r²SCAN run on amorphous In-Ga-Zn-O (In:Ga:Zn = 2:1:3), O atom (bonded to 2 In, 1 Ga and 1 Zn at 1.85 to 2.41 Å), defect-free, melt-quenched sample 4 (remark: such values missed their lab check; a learned potential made the glass) finished: ¹⁷O NMR quadrupolar coupling parameter C_Q = 2.64 MHz, asymmetry parameter η of the electric field gradient tensor = 0.68